Compound & Symmetry & Method & Real part of the relative permittivity at 633 nm & Imaginary part of the relative permittivity at 633 nm \\
\hline
ScHfInGa & P4mm, no. 99 & r2SCAN meta-GGA & 4.8 & 19 \\